First-principles data

Sn$_{3}$InLu$_{2}$O$_{6}$ (space group C2/m) | PBEsol+D3(BJ) | electronic density of states near the Fermi level (within about 0.4 eV): 0.133 states/eV per atom
MnNi (space group P4/mmm), on the lattice of MnCu | LDA+SOC | electronic density of states near the Fermi level (within about 0.4 eV): 1.256 states/eV per atom | maximum spin magnetic moment on a single atom: 3.083 μ_B | maximum magnitude of the site-projected orbital moment: 0.017 μ_B
Mo$_{3}$TaSe$_{7}$Te (space group P3m1) | r2SCAN+D3(BJ) | electronic density of states near the Fermi level (within about 0.4 eV): 0.224 states/eV per atom
Ta2RuAl3 (space group P63/mmc) | DFT-r2SCAN | electronic density of states near the Fermi level (within about 0.4 eV): 0.602 states/eV per atom
ZnRu$_{3}$SiGe (space group I4/mmm) | vdW-DF-cx | electronic density of states near the Fermi level (within about 0.4 eV): 0.616 states/eV per atom
Y8Ru2CoNi (space group P422) | DFT-r2SCAN | electronic density of states near the Fermi level (within about 0.4 eV): 1.004 states/eV per atom | highest Γ-point phonon frequency of the simulation cell: 185.1 cm^-1 | Y$_{4}$RuCo–Y$_{4}$RuNi mixing energy (I422 endmembers as reference): -1.383 meV per atom
Au$_{3}$SbSe$_{4}$ (space group I$\bar{4}$2m) | LAK | electronic density of states near the Fermi level (within about 0.4 eV): 0.371 states/eV per atom
SrCu3O4 (space group P4/mmm) | optB88-vdW+U | electronic density of states near the Fermi level (within about 0.4 eV): 0.251 states/eV per atom | spin polarisation near the Fermi level: 16.73 % | maximum spin magnetic moment on a single atom: 0.580 μ_B